First-principles data

SCAN+rVV10 predicts that orthorhombic perovskite YScO3 (remark: doubtful: it includes the strain energy of another functional's geometry) has a formation energy from the elements of -3.99 eV per atom.
DFT (r2SCAN) gives VCrPt2 (P4/mmm) (remark: doubtful) a volume per atom of 14.3 Å³ per atom.
DFT (r2SCAN) predicts that Sc2Rh5P2 (P4/mmm) has an a-axis lattice constant of 3.993 Å and a unit-cell parameter c of 8.392 Å.
TASK predicts that Pb3SrO4 (Cmmm) (remark: doubtful) has a directionally averaged hole effective mass (harmonic mean) of 0.205 m_0.
HSE12s predicts that the (001) ScPdIn2 surface (Cmcm) (3.6-Å-thick slab) has an electronic density of states near the Fermi level (within about 0.2 eV) of 1.168 states/eV per atom.
r²SCAN+rVV10 gives a 2D sheet of VSe2 (R3m) (1 ML) a magnetization M of 0.33 Bohr magnetons per atom.
DFT (r2SCAN) predicts that Si substituting for As (site 6 of 6) in InGa3Al2As6 (P1) (1 in 12) has a substitution energy E_sub of 2.15 eV.
DFT (r2SCAN) predicts that CaGa2Al2 (P4/nmm) has an electronic density of states near the Fermi level (within about 0.2 eV) of 0.197 states/eV per atom.
DFT (PBEsol) gives Hf2NiAsP (P63/mmc) an electronic density of states near the Fermi level (within about 0.4 eV) of 0.242 states/eV per atom.
DFT (r2SCAN) predicts that a tellurium dopant on an antimony site (Te(Sb)) in Ga4SnSb2Se (I-42m) (on 1 of 8 sublattice sites) has an a-axis lattice constant of 6.090 Å, a unit-cell parameter c of 12.19 Å, a ⟨d_NN⟩ (dopant site, 4-fold coordination) of 2.758 Å and a ΔV_atom/V_atom of 1.296 %.
PBEsol+DMFT predicts that A15 Fe (Pm-3n) has a largest lasting magnetic moment of any d shell in the paramagnetic regime of 1.863 μB and a largest instantaneous d-shell moment m_inst of 2.411 μB.
DFT (r2SCAN) gives the neutral nitrogen vacancy (V(N)) in Ba2La4As3N2 (I4/mmm) (33 atoms per supercell) an average displacement of first-nearest-neighbor atoms away from the defect site of 0.098 Å and a displacement d_max of the most displaced host atom of 0.160 Å.
PET-OMat-S (machine-learned potential) gives a gadolinium dopant on an yttrium site (Gd(Y)) in YPt3Ga3 (R-3) (on 1 of 4 sublattice sites) a substitution energy E_sub of 0.27 eV.
DFT (r2SCAN) gives Y2VAsO8 (I-4m2) a K_0 of 141 GPa.
DFT (r2SCAN) gives the (001) TaRh2 surface (Cmcm) (9.7-Å-thick slab) an E_surf of 2.67 J/m².
EAM (force field) predicts that the (100) Mg4PdAl surface (I422) (6.7-Å-thick slab) has an E_surf of 0.63 J/m².
DFT (r2SCAN) gives a magnesium dopant on a calcium site (Mg(Ca)) in Ca2PdCuP2 (P-6m2) (on 1 of 18 sublattice sites) an electronic density of states near the Fermi level (within about 0.4 eV) of 0.197 states/eV per atom.
DFT (LDA) gives Ru2TaVO8 (Imm2) an electronic density of states near the Fermi level (within about 0.4 eV) of 0.415 states/eV per atom.
r²SCAN+SOC gives La3Cu (Imm2) an electronic density of states near the Fermi level (within about 0.2 eV) of 1.072 states/eV per atom and an avg. Fermi velocity v_F of 2.674 10⁵ m/s.
DD-r²SCANH gives a fluorine dopant on a chlorine site (F(Cl)) (3-fold site) in Na2Mn3Cl8 (R-3m) (on 1 of 16 sublattice sites) a computed largest energy gap near the Fermi level of 6.648 eV, a computed E_gap (HOMO-LUMO) of 6.648 eV, a net spin magnetisation per cell of 30 μB and a max. atomic spin moment m_s of 4.630 μB.
hybrid DFT (HSE06) predicts that Ti2V11 (R-3m) has an electronic density of states near the Fermi level (within about 0.4 eV) of 0.842 states/eV per atom.
hybrid DFT (HSE06) predicts that the (100) surface of BaPd2Ag4 (I4/mmm) (7.0 Å film) has a workfunction of 3.59 eV.
r²SCAN+SOC predicts that the neutral technetium vacancy (V(Tc)) in CsTcCl6 (R-3m) (32-atom supercell, referenced to the pure elements) has an energy of formation of 9.08 eV.
DD-RSH-CAM predicts that Ga5AlP4Sb2 (Pmm2) has a computed largest energy gap near the Fermi level of 1.010 eV and a computed E_gap (HOMO-LUMO) of 1.010 eV.
DFT (PBEsol) gives the (110) CoPt4 surface (I4/m) (4.3-Å-thick slab) an E_surf of 2.56 J/m².
DFT (r2SCAN) gives the (110) TiVRhGa surface (F-43m) (4.3-Å-thick slab) a workfunction of 4.34 eV.
HISS gives a neutral Ni vacancy in YNiSi (I41md) (30-atom cell) an electronic density of states near the Fermi level (within about 0.4 eV) of 0.462 states/eV per atom.
rev-vdW-DF2+SOC gives a manganese dopant on an indium site (Mn(In)) in Cu3Au-type Ni3In (on 1 of 8 sublattice sites) an electronic density of states near the Fermi level (within about 0.4 eV) of 1.164 states/eV per atom, a net spin magnetisation per cell of 7.744 μB, a max. atomic spin moment m_s of 2.777 μB and a largest absolute orbital contribution to an atom's magnetic moment of 0.021 μB.
DFT (LDA) predicts that As substituting for S in Rb2Cu2STe (Amm2) (1 in 6) has a net spin magnetisation per cell of 1 μB and a max. atomic spin moment m_s of 0.603 μB.
hybrid DFT (HSE06) predicts that NaMg15C24 (Cm) (remark: doubtful: the k-mesh, or the interpolation on it, may be too coarse) has a max. atomic spin moment m_s of 0.028 μB.
r²SCAN+SOC predicts that Ta3W3Mo2 (P-1) has an electronic density of states near the Fermi level (within about 0.4 eV) of 0.508 states/eV per atom.
DFT (r2SCAN) predicts that the neutral hydrogen interstitial (H(i)) in Ti6RuCu5 (Cm) (36 atoms per supercell) has a displacement d_max of the most displaced host atom of 0.068 Å.